Pt₇Ga₂Sn (I4/mmm), (100) face, 4.0 Å slab by r²SCAN -> work function 5.12 eV